DFT results

Compound, Case, Theory, Remark, a_iso(¹¹⁹Sn) [MHz], Anisotropic ¹¹⁹Sn hyperfine coupling constant b (A∥ = a + 2b) [MHz]
rutile SnO2, "antimony-on-tin substitution adjacent to a gallium-on-tin substitution, charge +1, spin 1/2, about Cs symmetry, nucleus: Sn with 6 O at 2.00 to 2.18 Å, 2.18 Å from the atom with the most spin", HSE, the isotropic part lacks core polarization, 112, 4.89